First-principles data

Formula	Symmetry	Case	Method	Total spin moment ms of the cell [μ_B]	Largest single-site spin moment (m_max) [μ_B]
FeCl3	P1	Te substituting for Cl (site 3 of 6), 1 in 24	BEEF-vdW	1.001	3.674